Calculated properties

DD-PBE0 on HSE06 geometries run on alpha-quartz SiO2 [P3221], interstitial Cu, charge 0, spin 1/2, about C2 symmetry, nucleus: O with 2 Si at 1.60 to 1.64 Å, 3.56 Å from the atom with the most spin, mean of 2 alike (remark: this charge is never the stable one) finished: ¹⁷O Fermi contact term = -10.1 MHz, ¹⁷O dipolar hyperfine coupling T (A∥ = a_iso + 2T) = -1.71 MHz, nuclear quadrupole coupling constant of ¹⁷O = -5.56 MHz, ∫(ρ↑ − ρ↓) dV over the atom's Voronoi cell = 0.011 electrons
PBEsol on HSE06 geometries run on wurtzite zinc oxide, Cu_Zn-V_Zn, charge +1, spin 2, about C1 symmetry, nucleus: O with 3 Zn at 2.01 Å, 5.11 Å from the atom with the most spin (remark: the ground state is unsure; sensitive to the k-mesh) finished: ¹⁷O Fermi contact term = -4.65 MHz, ¹⁷O dipolar hyperfine coupling T (A∥ = a_iso + 2T) = -13.8 MHz, nuclear quadrupole coupling constant of ¹⁷O = -2.71 MHz, ∫(ρ↑ − ρ↓) dV over the atom's Voronoi cell = 0.416 electrons